Calculated properties

r2SCAN on HSE06 geometries run on ZnO, Mg on the Zn site next to a Zn-site vacancy, charge 0, spin 1, about C1 symmetry, nucleus: O with 3 Zn at 2.00 to 2.01 Å, 3.66 Å from the atom with the most spin finished: quadrupole coupling eQVzz/h of ¹⁷O = -6.49 MHz, net spin on the atom (in its Voronoi cell) = 0.556 electrons
rev-vdW-DF2 run on reaction Rh(cod)(Cp)* + H* → Rh(cod)* + CpH* on Rh(211), cod: 1,5-cyclooctadiene (remark: this method missed its lab check; the saddle is only one stage's, and another may be higher; a lower path, on which other bonds change too, may exist; DFT didn't follow the whole path) finished: activation barrier from the separately adsorbed reactants = 0.94 eV